Computed values

CuGeP₂ (space group No. 122)
functional: PET-OMAD-S (machine-learned potential)
C44: 27.95 GPa
Poisson's ratio (Hill): 0.398

Pt₃Rh (space group No. 221)
functional: DFT-PBEsol
ΔHf: -0.01 eV atom⁻¹